{"compound": "a-InGaZnO₄ cooled at a rate of 270 × 10¹² K/s", "system": "O atom (bonded to 1 In, 1 Ga and 1 Zn; 3.31 Å from the defect) at an O vacancy (charge 0; the missing O was bonded to 2 In, 1 Ga and 1 Zn; nearest metals Ga at 1.5 Å, Zn at 2.2 Å, In at 2.3 Å, In at 2.8 Å and Ga at 3.3 Å)", "method": "LAK on r2SCAN geometries", "remark": "such values missed their lab check; a learned potential made the glass", "quadrupole coupling C_Q of ¹⁷O [MHz]": 4.20}